gaseous MoOBr2⁺, cation of: dibromooxomolybdenum
functional: ωB97M-V//ωB97X-D3(BJ)
ground-state spin multiplicity: 2

Al(acac)Cl2* on Al/Rh-terminated RhAl(110), acac: acetylacetonate
functional: RPBE//rev-vdW-DF2
remark: the same calculation in rev-vdW-DF2 missed its lab check
adsorption energy (negative if bound): 0.68 eV
formation energy (against Al(s), CH4(g), H2O(g), HCl(g) and H2(g)): 2.92 eV

a free-standing (100) film of 8 cation layers cut from tetragonal (P42/nmc) ZrO2, indexed on a 3.6 × 3.6 × 5.2 Å cell, with 1 × (O added as a peroxide) on each face per 37 Å² cell
functional: one-shot HSE06 on r²SCAN+rVV10 orbitals and geometries
remark: not checked against measurements
energy of the crystal that it was cut from relative to the bulk monoclinic (P21/c) phase: 96.6 meV per cation

clean W(110), reaction C6H13S* + H2O → HexSH + OH* at a full inhibitor layer of hexanethiol (bound by HexSH → C6H13S* + ½ H2; 6.1 per nm²), 1.48 nm² periodic slab model
functional: RPBE//r²SCAN+rVV10
remark: r2SCAN+rVV10 missed its lab check on layers' densities and losses; a higher saddle may lie on the way; an unconfirmed saddle; the reference surface relaxed to a lower form; the saddle may be that of another motion
transition-state energy (relative to the separated reactants): 1.65 eV

fluorinated β-phase Ga2O3(010) with 11.6 F per square nanometre, reaction Ga* + 3 F* + 2 H2O(g) → Ga vacancy + GaF(OH)2(g) + 2 HF(g) at a top Ga atom (originally bonded to 3 F and 2 O), in-plane supercell area: 1.37 nm2
functional: HSE06-D3(BJ)//r²SCAN+rVV10
remark: r2SCAN+rVV10 missed its lab check on which materials etch; the surface is metastable, as it has a lower form
overall reaction energy per atom removed: 4.70 eV

the gas-phase reaction InH2(SiH3) → InH + SiH4
functional: r²SCAN-D4//PBE0-D3(BJ)
remark: not checked against measurements
reaction enthalpy at 298 K: 34.6 kJ/mol

regular O site near the interface between amorphous InGa3Zn2O8 and amorphous HfO2 on top of it, 0.7 Å into the amorphous InGa3Zn2O8 from interface 1, total charge +1, reaction: O-H → H on another O, sought towards the channel's middle
functional: r²SCAN + harmonic transition-state theory
remark: one path at one site in one model; only H's modes are counted, with one too many at the saddle; no tunnelling; not checked against measurements
kinetic isotope effect on the forward rate, hydrogen over deuterium (at 125 °C): 2.1
kinetic isotope effect on the forward rate, hydrogen over deuterium (at 400 °C): 1.5
kinetic isotope effect on the reverse rate, hydrogen over deuterium (at 125 °C): 2.3
kinetic isotope effect on the reverse rate, hydrogen over deuterium (at 400 °C): 1.5

InGaZnO4 in the amorphous state, In atom (bonded to 6 O; to 5 O without the defect; 2.71 Å from the defect) at interstitial H (charge +1; as a hydroxyl; nearest metals Zn at 2.4 Å, Zn at 2.5 Å, Zn at 2.6 Å, In at 2.7 Å and Zn at 2.9 Å)
functional: LAK on r²SCAN geometries
remark: such values missed their lab check, which had only other elements; a learned potential made the glass; includes a lasting rearrangement of the glass
quadrupole coupling C_Q of ¹¹⁵In: 187 MHz